Simulation summary

O at the coincidence interface of Cu(111) with Ta-terminated rock-salt TaN(111), most stable interstitial site, one solute atom per 0.72 nm², matched at 13:9 surface cells, rotated by 13.9°, TaN strained by -2.3% and -2.3% by r2SCAN meta-GGA (remark: not checked against measurements; an idealized interface, with no sites tried inside the TaN; the partner has distorted) => ΔE_seg from a bulk Cu interstitial site (negative = attractive) -2.95 eV
fluorinated α-phase Al2O3(0001) with 10.2 F per square nanometre, reaction Al* + 3 F* + 2 HNMe2(g) → Al vacancy + AlF(NMe2)2(g) + 2 HF(g) at a top Al atom (originally bonded to 3 F and 3 O), rebuilt surface geometry, in-plane cell area 1.37 nm² by ωB97M-V//r2SCAN+rVV10 (remark: r2SCAN+rVV10 missed its lab check on which materials etch; the starting site has a lower form; the surface has many rebuilt forms, and lower ones may exist) => overall energy of reaction per atom etched 6.53 eV
amorphous InGaZnO4 with 6.9 OH per nm², C atom (bonded to 3 H and Si; one of 3 alike) of intact adsorbed SiMe3Cl, coverage 0.86 per nm² by r2SCAN ΔSCF on r2SCAN+rVV10 geometries (remark: its lab check passed, but had no case like this; one small patch, and a learned potential made the glass; the surface is metastable, as it has a lower form; partly dissociated, with a bond stretched by over 18%; at best metastable, as a reacted form is lower) => C 1s binding energy (referenced to the vacuum level of the adsorbate-free surface, calibrated to one measured line) 288.74 eV
a-InGaZnO (In:Ga:Zn = 5:1:6), In atom (with a share of the trapped electrons; neighbours O at 2.08, 2.24 and 2.26 Å; nearest metal In at 2.93 Å; 1.35 Å from the defect) at an O vacancy (charge 0; the missing O was bonded to 3 In; nearest metals In at 1.3 Å, In at 2.2 Å, In at 3.0 Å, Zn at 3.3 Å and In at 3.3 Å) by LAK ΔSCF on r2SCAN geometries (remark: not checked against measurements; a learned potential made the glass; includes a lasting rearrangement of the glass) => XPS chemical shift ΔE_b of the In 3d level relative to its mean in the defect-free film -0.35 eV
wurtzite AlN with compensating vacancies on 2.08% of the cation sites and compensating vacancies on 2.08% of the N sites, stress-free, Al47N47 cell, uniform polarization reversal through the layered hexagonal structure by DFT-LDA (remark: not checked against measurements) => energy barrier to polarisation reversal, ΔE_b 144.1 meV per formula unit, energy of the polarization-reversed state with respect to the starting state, for a fixed dopant arrangement -0.1 meV per formula unit
dehydrated a-SiO2 (strained, exposed Si sites, 1.4 free OH nm⁻²), surface Si atom (bonded to H and 3 O; 1.4 Å below the adsorbate-free surface's top heavy atom) beside reacted SiH3(NiPr2) (split into C6H16NSi (on O) and H (on Si)), at a coverage of 0.69/nm² by PBEsol ΔSCF on r2SCAN+rVV10 geometries (remark: its lab check passed, but had no case like this; one small patch, and a learned potential made the glass; the surface is metastable, as it has a lower form; other products may be lower) => Si 2p3/2 binding energy (referenced to the vacuum level of the adsorbate-free surface, calibrated to one measured line) 108.25 eV, Si 2p3/2 CLS relative to the substrate component -0.32 eV
clean (0001) surface of ruthenium, reaction Ru(EtCp)2 → C14H17Ru* + H* (by C-H scission; Ru(EtCp)2 = bis(ethylcyclopentadienyl)ruthenium) at a full inhibitor layer of CF3COOH (bound by CF3COOH → C2O2F3* + ½ H2; 6.3 per nm²), lateral cell area 1.57 nm², under 10 Pa of gas by transition-state theory on optB88-vdW//r2SCAN+rVV10 (remark: not checked against measurements; from a constrained structure, not a true saddle; the inhibitors move aside, over an unknown barrier; with estimated vibrations) => k_B T² d ln k/dT for the reaction from the adsorbed state at 250 °C 4.52 eV, log10 of the first-order rate constant for reaction of the adsorbed species, in s⁻¹, at 250 °C -30.7, decadic logarithm of the reaction probability per incident molecule at 250 °C -39.6
monoclinic HfO2 (space group P21/c), interstitial O, charge -1, spin 1/2, about C1 symmetry, nucleus: O with 1 O at 2.03 Å and 3 Hf at 2.08 to 2.20 Å, 2.03 Å from the atom with the most spin by DD-PBE0 on HSE06 geometries (remark: this charge is never the stable one) => isotropic part of the ¹⁷O hyperfine tensor -50.3 MHz, uniaxial hyperfine constant b of the oxygen-17 nucleus (A∥ = a + 2b) -63.8 MHz, ¹⁷O quadrupolar coupling constant C_Q -3.99 MHz, net unpaired spin inside the atomic Voronoi polyhedron 0.376 electrons